Hf2SSe2Te (Pm), sheet, 4 layers | r2SCAN+rVV10 (remark: doubtful) | ionization energy: 5.1 eV
Ga₂O₃, (100) slab, about 12 Å thick | RPBE | ionization energy: 7.0 eV
zinc blende AlP (F4̄3m) | DFT (PBEsol) | mean high-frequency relative permittivity: 8.320 | n_avg (long-wavelength limit, mean over directions): 2.884 | refractive index difference ne − no: 0.000 [experiment: electronic permittivity 7.5 (sphalerite, derived from refractive index measurements), refractive index 3 (zincblende, 300 K)]
rhombohedral TiNbCN (R3m), neutral C vacancy, 28-atom cell | DFT (PBEsol) | mean radial shift ⟨Δr⟩ of the defect's first neighbours (negative if inward): 0.122 Å | maximum displacement of a host atom from its unrelaxed position: 0.154 Å